DFT results

[ωB97X-D3(BJ)] post-reactive complex in the gas-phase reaction of RuOF4 with N2H4 to give RuO(NH2NH)F3 and HF, multiplicity = 1 (remark: spin-contaminated): length of the Ru–F bond that is cleaved in the reaction = 3.53 angstrom, Mayer bond order for the ruthenium–fluorine bond that undergoes cleavage in the reaction = 0.00, length of the H–N bond that is cleaved in the reaction = 2.60 angstrom, Mayer bond order for the hydrogen–nitrogen bond that undergoes cleavage in the reaction = 0.00, Ru–N distance (bond formed in the reaction) = 1.95 angstrom, Ru-N Mayer bond order (bond formed by the reaction) = 0.75